DFT results

Crystal & Symmetry & System & Method & Remark & Result \\
\hline
TiHf2O6 & No. 61 & - & HSE06 & - & calculated direct gap Eg^dir 4.30 eV \\
GaZn3O4 & No. 121 & interstitial helium atom & r2SCAN & in a cell of 16 atoms & binding energy of a single interstitial He atom -1.64 eV; relaxation volume Ω_rel of an interstitial helium atom 1.1 Å3 \\
MoTaN2 (10-10) & No. 194 & - & r2SCAN & - & electron work function 4.73 eV \\
Be4SrO5 & No. 31 & - & r2SCAN & - & V/N 10.8 A^3/atom \\
TaNaTe2 (10-11) & No. 194 & - & r2SCAN+rVV10 & - & surface energy γ 0.55 J/m^2 \\
Ti2HfBa3N6 (001) & No. 12 & - & r2SCAN & - & non-dissociative CH4 adsorption energy with the r2SCAN functional -0.12 eV \\
gallium(III) sulfide (103) & No. 122 & - & r2SCAN & - & surface energy γ 0.51 J/m^2 \\
SnIr2TaZrSb (201) & No. 115 & - & r2SCAN & may be polar & surface energy γ 2.07 J/m^2 \\